Calculated properties

TASK on r2SCAN geometries run on In2O3 (Ia-3) doped with titanium to 9.5×10²⁰ cm⁻³ (3.12% of the indium sites), ordered neutral dopants, site CN = 6 (O neighbors), undoped-host lattice (r2SCAN), site sym. 2, w/o SOC (remark: the same calculation in HSE06 missed its lab check; another form is close in energy, and other methods may prefer it) finished: EF − EV = 3.773 eV, optical band gap widening = 1.119 eV, optical effective mass of the conduction electrons = 0.420 m₀, intraband plasma frequency = 1.77 eV
LAK on r2SCAN geometries run on Hf-substituted ZnO (P63mc, Zn-site dopant fraction 2.78%, dopant concentration 1.2×10²¹ cm⁻³), periodically doped with neutral impurities, r2SCAN cell parameters from before doping, excluding SOC (remark: the same calculation in HSE06 missed its lab check) finished: EF − EV = 3.034 eV, optical band gap widening = 1.781 eV, optical effective mass of the conduction electrons = 0.568 m₀, intraband plasma frequency = 2.39 eV
HSE06 on r2SCAN geometries run on ZnO in the P63mc structure containing 8.8×10²⁰ germanium impurities per cubic centimeter on 2.08% of the zinc lattice positions, periodically doped with neutral impurities, r2SCAN cell parameters from before doping, excluding SOC (remark: this method missed its lab check; the Fermi level is uncertain) finished: EF − EV = 3.749 eV, optical band gap widening = 1.424 eV
TASK on r2SCAN geometries run on R3m-structured InGaZnO4 with 7.7×10²⁰ Ge atoms per cubic centimeter in place of 6.25% of its In atoms, non-SOC calculation, crystal with distinct Ga and Zn layers, ordered array of charge-neutral dopants, undoped lattice constants from r2SCAN (remark: the same calculation in HSE06 missed its lab check) finished: EF − EV = 3.447 eV, optical band gap widening = 0.779 eV, optical effective mass of the conduction electrons = 0.407 m₀, intraband plasma frequency = 1.61 eV
TASK on r2SCAN geometries run on InGaZnO4 (R3m) with Zr on 6.25% of the Zn sites (7.7×10²⁰ cm⁻³), crystal with Ga and Zn in separate layers, periodic array of neutral dopants, at the undoped r2SCAN lattice, no spin-orbit coupling (remark: the same calculation in HSE06 missed its lab check) finished: EF − EV = 3.994 eV, optical band gap widening = 1.357 eV, optical effective mass of the conduction electrons = 0.509 m₀, intraband plasma frequency = 2.04 eV
r2SCAN run on Mo-substituted ZnO (P63mc, Zn-site dopant fraction 2.78%, dopant concentration 1.2×10²¹ cm⁻³), periodically repeated neutral impurity with 3m point symmetry, at the pure host's r2SCAN lattice constants, SOC not included (remark: the same calculation in HSE06 missed its lab check; the Fermi level is uncertain) finished: EF − EV = 2.811 eV, optical band gap widening = 1.788 eV
r2SCAN run on ZnO (P63mc) with Si on 2.78% of the Zn sites (1.2×10²¹ cm⁻³), periodic array of neutral dopants, at the undoped r2SCAN lattice, no spin-orbit coupling (remark: the same calculation in HSE06 missed its lab check) finished: EF − EV = 2.786 eV, optical band gap widening = 1.767 eV, optical effective mass of the conduction electrons = 0.573 m₀, intraband plasma frequency = 2.38 eV
HSE06 on r2SCAN geometries run on 3C polytype of SiC (F-43m) in which phosphorus substitutes for 1.56% of the carbon atoms (7.6×10²⁰ dopants per cm³), periodically doped with neutral impurities, r2SCAN cell parameters from before doping, excluding SOC (remark: this method missed its lab check) finished: EF − EV = 2.557 eV, optical effective mass of the conduction electrons = 0.331 m₀, intraband plasma frequency = 1.77 eV
HSE06 on r2SCAN geometries run on InGaZnO4 in the R3m structure with 11.1% Hf occupancy of the In positions (dopant density 1.4×10²¹ cm⁻³), crystal with separate Ga and Zn layers, neutral dopants in a periodic supercell, undoped r2SCAN lattice parameters, Cs site symmetry, without SOC (remark: this method missed its lab check; another form is close in energy, and other methods may prefer it) finished: EF − EV = 4.228 eV, optical band gap widening = 1.245 eV, optical effective mass of the conduction electrons = 0.457 m₀, intraband plasma frequency = 2.03 eV
LAK on r2SCAN geometries run on Sc-substituted ZnO (P63mc, Zn-site dopant fraction 2.78%, dopant concentration 1.2×10²¹ cm⁻³), periodically doped with neutral impurities, r2SCAN cell parameters from before doping, excluding SOC (remark: the same calculation in HSE06 missed its lab check) finished: EF − EV = 2.668 eV, optical band gap widening = 1.341 eV, optical effective mass of the conduction electrons = 0.473 m₀, intraband plasma frequency = 1.85 eV
TASK on r2SCAN geometries run on In2O3 (Ia-3) with Sn on 6.25% of the In sites (1.9×10²¹ cm⁻³), periodic array of neutral dopants, site beside 6 O, at the undoped r2SCAN lattice, site symmetry -3, no spin-orbit coupling (remark: the same calculation in HSE06 missed its lab check; another form is close in energy, and other methods may prefer it) finished: EF − EV = 4.122 eV, optical band gap widening = 1.487 eV, optical effective mass of the conduction electrons = 0.459 m₀, intraband plasma frequency = 2.39 eV
HSE06 on r2SCAN geometries run on GaN in the P63mc structure containing 9.2×10²⁰ oxygen impurities per cubic centimeter on 2.08% of the nitrogen lattice positions, periodically doped with neutral impurities, r2SCAN cell parameters from before doping, excluding SOC (remark: this method missed its lab check) finished: EF − EV = 4.164 eV, optical band gap widening = 1.133 eV, optical effective mass of the conduction electrons = 0.405 m₀, intraband plasma frequency = 1.76 eV
LAK on r2SCAN geometries run on Se-substituted GaAs (F-43m, 1.56% Se occupancy on the As site, 3.4×10²⁰ cm⁻³), periodically doped with neutral impurities, r2SCAN cell parameters from before doping, excluding SOC (remark: the same calculation in HSE06 missed its lab check; the sampled k-points may miss some valleys) finished: EF − EV = 1.888 eV, optical band gap widening = 0.517 eV, optical effective mass of the conduction electrons = 0.196 m₀, intraband plasma frequency = 1.56 eV
r2SCAN run on Te-substituted GaAs (F-43m, 1.56% Te occupancy on the As site, 3.4×10²⁰ cm⁻³), periodically doped with neutral impurities, r2SCAN cell parameters from before doping, excluding SOC (remark: the same calculation in HSE06 missed its lab check; the sampled k-points may miss some valleys) finished: EF − EV = 1.550 eV, optical band gap widening = 0.667 eV, optical effective mass of the conduction electrons = 0.177 m₀, intraband plasma frequency = 1.64 eV
r2SCAN run on InGaZnO4 in the R3m structure with 25% Hf occupancy of the Ga positions (dopant density 3.1×10²¹ cm⁻³), non-SOC calculation, crystal with distinct Ga and Zn layers, ordered array of charge-neutral dopants, undoped lattice constants from r2SCAN (remark: the same calculation in HSE06 missed its lab check; the Fermi level is uncertain) finished: EF − EV = 3.844 eV, optical band gap widening = 2.099 eV
TASK on r2SCAN geometries run on heavily doped Si (Fd-3m) with Sb substituting for 1.85% of the host atoms (9.2×10²⁰ cm⁻³), periodically doped with neutral impurities, r2SCAN cell parameters from before doping, excluding SOC (remark: the same calculation in HSE06 missed its lab check) finished: EF − EV = 1.260 eV, optical effective mass of the conduction electrons = 0.353 m₀, intraband plasma frequency = 1.89 eV
TASK on r2SCAN geometries run on La-substituted ZnO (P63mc, Zn-site dopant fraction 6.25%, dopant concentration 2.6×10²¹ cm⁻³), periodically doped with neutral impurities, r2SCAN cell parameters from before doping, excluding SOC (remark: the same calculation in HSE06 missed its lab check; the Fermi level is uncertain) finished: EF − EV = 3.632 eV, optical band gap widening = 1.801 eV
LAK on r2SCAN geometries run on β-Ga2O3 (C2/m) with Br on 2.78% of the O sites (1.6×10²¹ cm⁻³), periodic array of neutral dopants, site beside 3 Ga (1 of them tetrahedral), at the undoped r2SCAN lattice, no spin-orbit coupling (remark: the same calculation in HSE06 missed its lab check; forms that distort the whole host were lower) finished: EF − EV = 4.511 eV, optical band gap widening = 1.279 eV, optical effective mass of the conduction electrons = 0.487 m₀, intraband plasma frequency = 2.12 eV
r2SCAN run on GaN in the P63mc structure containing 9.2×10²⁰ tin impurities per cubic centimeter on 2.08% of the gallium lattice positions, periodically doped with neutral impurities, r2SCAN cell parameters from before doping, excluding SOC (remark: the same calculation in HSE06 missed its lab check) finished: EF − EV = 3.336 eV, optical band gap widening = 1.167 eV, optical effective mass of the conduction electrons = 0.443 m₀, intraband plasma frequency = 1.69 eV
TASK on r2SCAN geometries run on 4H-SiC (P63mc) doped with arsenic to 1.0×10²¹ cm⁻³ (2.08% of the carbon sites), ordered array of neutral impurities on hexagonal (h) sites, 4 nearest-neighbor Si, pure host's r2SCAN lattice, local symmetry 3m, spin-orbit coupling neglected (remark: the same calculation in HSE06 missed its lab check; another form is close in energy, and other methods may prefer it; the Fermi level is uncertain) finished: EF − EV = 3.168 eV
r2SCAN run on 4H-SiC (P63mc) doped with phosphorus to 1.3×10²¹ cm⁻³ (2.78% of the carbon sites), ordered array of neutral impurities on hexagonal (h) sites, 4 nearest-neighbor Si, pure host's r2SCAN lattice, local symmetry 3m, spin-orbit coupling neglected (remark: the same calculation in HSE06 missed its lab check; another form is close in energy, and other methods may prefer it) finished: EF − EV = 2.816 eV, optical effective mass of the conduction electrons = 0.450 m₀, intraband plasma frequency = 2.03 eV
TASK on r2SCAN geometries run on Sb-doped Si3Ge (P-4m2, 2.08% of Ge sites substituted, 2.5×10²⁰ cm⁻³), ordered alloy, neutral dopants in a periodic supercell, undoped r2SCAN lattice parameters, without SOC (remark: the same calculation in HSE06 missed its lab check; the sampled k-points may miss some valleys) finished: EF − EV = 1.009 eV, optical effective mass of the conduction electrons = 0.442 m₀, intraband plasma frequency = 0.886 eV
LAK on r2SCAN geometries run on R3m-structured InGaZnO4 with 7.7×10²⁰ Nb atoms per cubic centimeter in place of 6.25% of its Ga atoms, crystal with separate Ga and Zn layers, neutral dopants in a periodic supercell, undoped r2SCAN lattice parameters, Cs site symmetry, without SOC (remark: the same calculation in HSE06 missed its lab check; another form is close in energy, and other methods may prefer it) finished: EF − EV = 2.987 eV, optical band gap widening = 1.015 eV, optical effective mass of the conduction electrons = 0.404 m₀, intraband plasma frequency = 1.62 eV
r2SCAN run on Se-substituted InP (F-43m, 3.7% Se occupancy on the P site, 7.3×10²⁰ cm⁻³), regular array of uncharged dopant atoms, r2SCAN+rVV10-optimized cell of the undoped host, spin-orbit effects omitted (remark: the same calculation in HSE06 missed its lab check; the Fermi level is uncertain; the sampled k-points may miss some valleys) finished: EF − EV = 2.017 eV, optical band gap widening = 1.028 eV